Simulation summary

According to HSE06 hybrid DFT, a free-standing 2D crystal of trigonal ZrSn3Se8 (P-3m1) (1 layer) has a conduction band minimum below the vacuum level of 5.66 eV.
At the r2SCAN meta-GGA level, a (001)-oriented monoclinic ordered Ge0.5Si0.5O2 surface (C2) (19.0 Å film) shows a conduction band minimum below the vacuum level of 4.76 eV.
According to r2SCAN meta-GGA, a free-standing 2D crystal of 2H-WTe2 (2 layers) has a conduction band minimum below the vacuum level of 3.62 eV.
At the HSE06 hybrid DFT level, a (110)-cut slab of InAs (about 11 Å thick, with Sb for the outermost As) shows a conduction band minimum below the vacuum level of 3.82 eV.